First-principles data

compound & space group & case & theory & remark & result \\
\hline
interstitial B in an amorphous SiO2 stack with Ru(0001) electrodes on both sides and 1.1 extra O per nm² & - & d = 1.4 Å from the electrode's outermost plane, interface 1, 10.5×10¹³ cm^-2 & r2SCAN & one site in one model; not checked against measurements & formation energy at the electrode's Fermi level (against α-rhombohedral B) -1.35 eV \\
gaseous Zr(MeCp)2Me(OMe) & - & name: methoxo(methyl)bis(methylcyclopentadienyl)zirconium & binary-encounter-Bethe (BEB) theory on Hartree-Fock orbitals with an ωB97M-V threshold & not checked against measurements; Hartree-Fock's electronic state may differ from DFT's & total electron-impact ionization cross section at 50 eV 35.7 Å²; total electron-impact ionization cross section at 70 eV 38.0 Å²; total electron-impact ionization cross section at 100 eV 37.1 Å²; total electron-impact ionization cross section at 200 eV 29.5 Å²; total electron-impact ionization cross section at 500 eV 17.4 Å²; total electron-impact ionization cross section at 1000 eV 10.5 Å² \\
Al4Ca & I4/mmm & interstitial Al & PBEsol & the same calculation in r2SCAN missed its lab check on diffusion in compounds & migration barrier (in the basal plane) 0.56 eV; activation energy of diffusion, formation plus migration (in the basal plane, stoichiometric crystal at 300 °C) 2.20 eV; migration barrier (along c) 0.63 eV; activation energy of diffusion, formation plus migration (along c, stoichiometric crystal at 300 °C) 2.28 eV \\
monoclinic hafnium dioxide & - & Li dopant on a Hf site, total magnetic moment 0 μB for q = -1 and 1 μB for q = -2, metastable configuration at q = -2 & r2SCAN & one charge is never the lowest (negative U) & mass-weighted displacement ΔQ between the charge states (-1/-2) 6.80 amu^½ Å; largest displacement of an atom between the charge states (-1/-2) 0.91 Å \\
elemental silicon-I & - & Si self-interstitial paired with substitutional Sn, charge +1, spin 1/2, about Cs symmetry, nucleus: Si with 6 Si at 2.43 to 2.77 Å and 1 Sn at 2.68 Å, part of the defect and with the most spin & DD-PBE0 on HSE06 geometries & this charge is never the stable one & net spin on the atom (in its Voronoi cell) 0.210 electrons \\
an adlayer of HCOO on Mo(110) & - & 1.12 nm² cell & rev-vdW-DF2 & - & work function (0.9 per nm²) 4.68 eV; mean Bader charge per adsorbate (0.9 per nm²) -1.27 e; work function (2.7 per nm²) 4.44 eV; mean Bader charge per adsorbate (2.7 per nm²) -1.28 e; work function (3.6 per nm²) 4.33 eV; mean Bader charge per adsorbate (3.6 per nm²) -1.28 e \\
CN adsorbed on C-precovered Ir(111) with 3.9 C atoms per nm² & - & simulation cell of 1.03 nm² in the surface plane & rev-vdW-DF2 & the search may have missed a lower arrangement of the layer & net Bader charge on the adsorbate -0.41 e; work function change on adsorption 0.92 eV; highest harmonic wavenumber of the adsorbate 2099 cm-1 \\
unimolecular decomposition of RuF(NH2)(g) to Ru(NH2)(g) and F(g) & - & - & ωB97M-V//ωB97X-D3(BJ) & not checked against measurements & bond dissociation energy at 0 K 4.94 eV \\
gaseous BCl3(OMe2) & - & name: trichloro(dimethyl ether)boron & r2SCAN-D4//ωB97X-D3(BJ) & not checked against measurements; not a one-electron transition, so may not be a spectrum's first strong band & anion vertical detachment energy (the anion is in loosely held pieces) 4.76 eV \\
gaseous InMe3(NHMe2)⁺ & - & doublet, cation of: (dimethylamine)trimethylindium & ωB97X-D3(BJ) & - & Hirshfeld charge on the In atom 0.62 e; least positive Hirshfeld charge on one methyl ligand -0.09 e; most positive Hirshfeld charge on one methyl ligand 0.19 e; Hirshfeld charge on the dimethylamine ligand 0.37 e; Hirshfeld spin population on the In atom 0.12; lowest Hirshfeld spin population on one methyl ligand 0.04 \\
H at the Σ5 (210)[001] symmetric tilt grain boundary of Cu (fcc) & - & interstitial solute, areal density 7.0 nm⁻² & r2SCAN & - & shortest H-Cu distance 1.79 Å; Bader charge of the H solute -0.29 e; expansion normal to the boundary, relative to the clean one 0.19 Å \\
clean (111) surface of rhodium & - & O atom (in OS; bonded to S) of reacted SOCl2 (split into OS (on Rh) and 2 × Cl (on Rh)), surface coverage 1.01 nm⁻² & r2SCAN ΔSCF on r2SCAN+rVV10 geometries & other products may be lower & core-level O 1s binding energy (from the Fermi level, calibrated to one measured line) 529.82 eV \\